First-principles data

compound, functional, remark, result
Au (100) [Fm-3m]/Mg₃NF₃ (100) [Pm-3m] interface, r2SCAN+rVV10, this method failed a lab check: work of separation, work of interfacial separation 1.25 J/m²
YGe₃ (010) [Cmcm]/Te₂SO₇ (010) [Pmn2₁] interface, r2SCAN+rVV10, this method failed a lab check: work of separation, work of interfacial separation 1.89 J/m²
Zr₃O (0001) [R-3c]/GeSb₂Te₄ (0001) [R-3m] interface, r2SCAN+rVV10, this method failed a lab check: work of separation, work of interfacial separation 2.23 J/m²
RuB₂ (110) [Pmmn]/LaInO₃ (100) [Pnma] interface, r2SCAN+rVV10, this method failed a lab check: work of separation, work of interfacial separation 2.56 J/m²
Be (0001) [P6₃/mmc]/Sc₂O₂S (0001) [P6₃/mmc] interface, r2SCAN+rVV10, this method failed a lab check: work of separation, work of interfacial separation 0.805 J/m²
"Cu₂ZnSiTe₄ (103) [I-42m]/CuInSe₂ (103) [I-42d] interface, fit 2", r2SCAN+rVV10, -, work of interfacial separation 1.29 J/m²; shortest nearest-neighbor distance across the interface 2.37 Å; interfacial dipole energy -0.607 eV
TbTe (100) [Fm-3m]/CrSb (10-11) [P6₃/mmc] interface, r2SCAN+rVV10, -, work of interfacial separation 1.65 J/m²; shortest nearest-neighbor distance across the interface 3.05 Å; ΔΦ (TbTe relative to CrSb) -1.36 eV
P4/mmm TaRu(101) on P4/mmm NbRu(101), r2SCAN+rVV10, -, work of interfacial separation 5.42 J/m²; shortest nearest-neighbor distance across the interface 2.58 Å; ΔΦ (TaRu relative to NbRu) 0.174 eV
bilayer AgTe, r2SCAN+rVV10, this method failed a lab check: work of separation, interlayer separation energy 0.375 J/m²
"I4/mmm K2MgH4(001) on Fd-3m Si(100), fit 3", r2SCAN+rVV10, -, work of interfacial separation 0.708 J/m²; shortest nearest-neighbor distance across the interface 1.54 Å; interfacial dipole energy -2.12 eV
Na (110) [Im-3m]/VP (10-10) [P6₃/mmc] interface, r2SCAN+rVV10, -, work of interfacial separation 1.12 J/m²; shortest nearest-neighbor distance across the interface 2.71 Å; ΔΦ (Na relative to VP) -2.00 eV
Mg (0001) [P6₃/mmc]/Bi₂Ir₂O₇ (111) [Fd-3m] interface, r2SCAN+rVV10, -, work of interfacial separation 3.03 J/m²; shortest nearest-neighbor distance across the interface 1.93 Å; ΔΦ (Mg relative to Bi₂Ir₂O₇) -1.89 eV
MnGa (101) [P4/mmm]/CrO₂ (101) [P4₂/mnm] interface, r2SCAN+rVV10, -, work of interfacial separation 2.34 J/m²; shortest nearest-neighbor distance across the interface 1.81 Å; ΔΦ (MnGa relative to CrO₂) -1.31 eV
Fe(110) on Na2O(110) (antifluorite structure), r2SCAN+rVV10, this method failed a lab check: a work of adhesion's change between two substrates, work of separation (WoS) 1.76 J/m²; work of adhesion (lesser of the work of separation and twice the metal surface energy) 1.76 J/m²; θc 112 °
KO (111) [Cmce]/MoTe₂ (0001) [P6₃/mmc] interface, r2SCAN+rVV10, -, work of interfacial separation 0.297 J/m²; shortest nearest-neighbor distance across the interface 3.50 Å; interfacial dipole energy -2.09 eV
ScS (100) [Fm-3m]/Ga₂AsP (001) [P-4m2] [zincblende (100)] interface, r2SCAN+rVV10, this method failed a lab check: work of separation, work of interfacial separation 0.991 J/m²